Calculations on tetragonal HfGeVN4 (P4122) with r2SCAN meta-GGA yield a ρ of 7.73 g/cm^3, a cohesive energy per atom of 5.82 eV/atom and a total DOS at the Fermi energy of 0.048 per eV per atom.
Calculations on hexagonal RbB4N4 (P-6m2) with r2SCAN+rVV10 yield a ρ of 1.90 g/cm^3, a formation energy ΔEcp relative to the most competing phases of 18 meV atom⁻¹, a cohesive energy per atom of 6.26 eV/atom and a total DOS at the Fermi energy of 0.10 per eV per atom.
With r2SCAN meta-GGA, we obtain for PdGa (P213) a ρ of 9.92 g/cm^3, a formation energy ΔEcp relative to the most competing phases of -75 meV atom⁻¹, a cohesive energy per atom of 4.13 eV/atom and a total DOS at the Fermi energy of 0.26 per eV per atom.
With r2SCAN meta-GGA, we obtain for ZrW2N4 (Pbcn) a ρ of 10.75 g/cm^3, a formation energy ΔEcp relative to the most competing phases of -167 meV atom⁻¹ and a cohesive energy per atom of 6.95 eV/atom.
With HSE06 hybrid DFT, we obtain for cubic La4Ge3 (I-43d) a ρ of 6.18 g/cm^3 and a formation energy ΔEcp relative to the most competing phases of -45 meV atom⁻¹.
Calculations on cubic ZnBe3Te4 (I-43m) with r2SCAN meta-GGA yield a ρ of 5.21 g/cm^3, a formation energy ΔEcp relative to the most competing phases of 12 meV atom⁻¹ and a cohesive energy per atom of 3.22 eV/atom.
Calculations on pyrochlore Pb4Ru4O13 with r2SCAN meta-GGA yield a ρ of 8.78 g/cm^3, a formation energy ΔEcp relative to the most competing phases of -39 meV atom⁻¹, a cohesive energy per atom of 4.76 eV/atom and a total DOS at the Fermi energy of 0.27 per eV per atom.
With r2SCAN+rVV10, we obtain for tetragonal yttrium dibromide (I4/mmm) a ρ of 5.17 g/cm^3, a formation energy ΔEcp relative to the most competing phases of 130 meV atom⁻¹, a cohesive energy per atom of 4.23 eV/atom and a total DOS at the Fermi energy of 0.28 per eV per atom.
Calculations on orthorhombic Ir2Pt6BeSi3 (Cmmm) with r2SCAN meta-GGA yield a ρ of 15.52 g/cm^3, a formation energy ΔEcp relative to the most competing phases of 1 meV atom⁻¹, a cohesive energy per atom of 6.24 eV/atom and a total DOS at the Fermi energy of 0.32 per eV per atom.
With r2SCAN meta-GGA, we obtain for trigonal Ca3C6P2 (P-3m1) a ρ of 2.36 g/cm^3, a cohesive energy per atom of 5.87 eV/atom and a total DOS at the Fermi energy of 0.383 per eV per atom.
With HSEsol, we obtain for orthorhombic WAlAs (Fdd2) a ρ of 10.93 g/cm^3 and a formation energy ΔEcp relative to the most competing phases of 336 meV atom⁻¹.
With r2SCAN+rVV10, we obtain for tetragonal LiInF2 (I4/mcm) a ρ of 4.71 g/cm^3, a formation energy ΔEcp relative to the most competing phases of 108 meV atom⁻¹ and a cohesive energy per atom of 3.97 eV/atom.
With r2SCAN+U, we obtain for monoclinic SrAc2MoO6 (P21/c) a ρ of 7.77 g/cm^3 and a formation energy ΔEcp relative to the most competing phases of 34 meV atom⁻¹.
With r2SCAN meta-GGA, we obtain for orthorhombic Si16BC14N (Pmm2) a ρ of 3.20 g/cm^3, a formation energy ΔEcp relative to the most competing phases of 52 meV atom⁻¹ and a cohesive energy per atom of 6.30 eV/atom.
With r2SCAN meta-GGA, we obtain for orthorhombic zinc germanium dinitride a ρ of 6.07 g/cm^3, a formation energy ΔEcp relative to the most competing phases of -229 meV atom⁻¹ and a cohesive energy per atom of 4.07 eV/atom.
Calculations on tetragonal Y2AuC2 (I4/mmm) with r2SCAN meta-GGA yield a ρ of 7.79 g/cm^3, a formation energy ΔEcp relative to the most competing phases of 282 meV atom⁻¹, a cohesive energy per atom of 5.73 eV/atom and a total DOS at the Fermi energy of 0.40 per eV per atom.
With r2SCAN meta-GGA, we obtain for orthorhombic SrNb2O4 (Pbcm) a ρ of 5.97 g/cm^3 and a cohesive energy per atom of 6.61 eV/atom.
Calculations on orthorhombic LaTa2O6 (Pnma) with r2SCAN meta-GGA yield a ρ of 8.37 g/cm^3, a formation energy ΔEcp relative to the most competing phases of 37 meV atom⁻¹, a cohesive energy per atom of 7.36 eV/atom and a total DOS at the Fermi energy of 0.28 per eV per atom.
With HSE06 hybrid DFT, we obtain for Na2NiSi11 (P42/mmc) a ρ of 2.59 g/cm^3 and a formation energy ΔEcp relative to the most competing phases of 61 meV atom⁻¹.
Calculations on hexagonal Li5Ir4F (P63/mmc) with r2SCAN+rVV10 yield a ρ of 11.36 g/cm^3, a formation energy ΔEcp relative to the most competing phases of 37 meV atom⁻¹, a cohesive energy per atom of 4.72 eV/atom and a total DOS at the Fermi energy of 0.43 per eV per atom.
Calculations on rhombohedral PbBiFeTiO6 (R3) with r2SCAN+U yield a ρ of 8.16 g/cm^3 and a formation energy ΔEcp relative to the most competing phases of 36 meV atom⁻¹.
With r2SCAN+U, we obtain for monoclinic FeV2O6 (P21/c) a ρ of 3.36 g/cm^3 and a formation energy ΔEcp relative to the most competing phases of 25 meV atom⁻¹.
With r2SCAN meta-GGA, we obtain for tetragonal Gd4W4SiO20 (I41/a) a ρ of 7.53 g/cm^3, a formation energy ΔEcp relative to the most competing phases of 10 meV atom⁻¹ and a cohesive energy per atom of 6.75 eV/atom.
Calculations on Y3Zr9Pt9Au3Sb14As2 (R3) with r2SCAN meta-GGA yield a ρ of 10.19 g/cm^3 and a cohesive energy per atom of 5.05 eV/atom.
With r2SCAN+rVV10, we obtain for orthorhombic CsYMnS3 (Cmcm) a ρ of 3.79 g/cm^3, a formation energy ΔEcp relative to the most competing phases of -2 meV atom⁻¹ and a cohesive energy per atom of 4.80 eV/atom.
Calculations on BaAu2Sn2 (P4/nmm) with r2SCAN meta-GGA yield a ρ of 9.69 g/cm^3, a formation energy ΔEcp relative to the most competing phases of -37 meV atom⁻¹, a cohesive energy per atom of 3.69 eV/atom and a total DOS at the Fermi energy of 0.43 per eV per atom.
With r2SCAN+U, we obtain for tetragonal Au4WO5 (I-4) a ρ of 9.07 g/cm^3 and a formation energy ΔEcp relative to the most competing phases of 206 meV atom⁻¹.
Calculations on trigonal CaTa2N2 (P-3m1) (spin-restricted) with r2SCAN meta-GGA yield a ρ of 10.58 g/cm^3, a cohesive energy per atom of 6.57 eV/atom and a total DOS at the Fermi energy of 0.582 per eV per atom.
Calculations on monoclinic Y2AlTeSeBr3Cl2 (C2) with r2SCAN meta-GGA yield a ρ of 3.53 g/cm^3, a formation energy ΔEcp relative to the most competing phases of 11 meV atom⁻¹ and a cohesive energy per atom of 4.24 eV/atom.
With r2SCAN+rVV10, we obtain for tetragonal LiBaTe2 (P4/nmm) a ρ of 5.28 g/cm^3, a formation energy ΔEcp relative to the most competing phases of 41 meV atom⁻¹, a cohesive energy per atom of 3.68 eV/atom and a total DOS at the Fermi energy of 0.12 per eV per atom.
With DFT (PBEsol), we obtain for Li15Mg9Pd11AgSn12 (P3m1) a ρ of 6.35 g/cm^3, a formation energy ΔEcp relative to the most competing phases of 0 meV atom⁻¹ and a total DOS at the Fermi energy of 0.29 per eV per atom.
Calculations on In8Sn2O15 (C2/c) with r2SCAN meta-GGA yield a ρ of 7.14 g/cm^3, a formation energy ΔEcp relative to the most competing phases of 87 meV atom⁻¹, a cohesive energy per atom of 4.46 eV/atom and a total DOS at the Fermi energy of 0.07 per eV per atom.